Th3ScPb3Bi intermetallic (P3m1) was studied in DFT (r2SCAN), where its calculated bandgap energy equals 0.00 eV.